Computed values

Calculations on beta-MoSi<sub>2</sub> (biaxial ε<sub>∥</sub> = +1.6%, (10-10) plane) with LDA (remark: doubtful: the gap is so narrow that the bands may be crossed or inverted) yield a computed band gap of 0.0 eV. Calculations on PtAu<sub>15</sub> in P-6m2 with EAM (force field) yield a bulk modulus of 166 GPa. Calculations on TiIr<sub>5</sub> in F-43m (in the unit cell of TiCo<sub>5</sub>) with mTASK yield a density of states within about 0.2 eV of the Fermi level of 0.838 states/eV per atom. Calculations on TiTaW<sub>3</sub> in Fmm2 with MACE-MPA-0 (machine-learned potential) yield an energy of formation of 0.0 eV per atom.